{"formula": "Zn3AgY", "sg": "#63", "xc": "r²SCAN", "main component V_zz of the EFG tensor at Y [×10²¹ V/m²]": -3.04, "Y quadrupolar asymmetry parameter η_Q": 0.38, "main component V_zz of the EFG tensor at Ag [×10²¹ V/m²]": 4.18, "Ag quadrupolar asymmetry parameter η_Q": 0.05}